First-principles data

formula & system & functional & remark & initial-state Ga 1s core-level shift (CLS) from the mean Ga binding energy in the defect-free film [eV] & defect-induced initial-state shift in the Ga 1s binding energy of the same atom [eV] \\
\hline
amorphous oxide of Ga and Zn in the atomic ratio 5:1 & Ga atom (with a share of the trapped electrons; neighbours O at 1.85, 1.98 and 1.98 Å; nearest metal Ga at 2.53 Å; 1.54 Å from the defect) at an O vacancy with one H 2.0 Å away (charge -1; as H on metal; the missing O was bonded to 3 Ga; the metals nearest to the vacant site are Ga at 1.2 Å, Ga at 1.5 Å, Ga at 2.9 Å, Ga at 3.3 Å and Ga at 3.5 Å) & r²SCAN & not checked against measurements; a learned potential made the glass; metals trap two of the electrons; includes a lasting rearrangement of the glass; without the cell's charged background, about 0.2 eV higher per unit of positive charge; with the core hole its sign may differ & 0.12 & -0.23 \\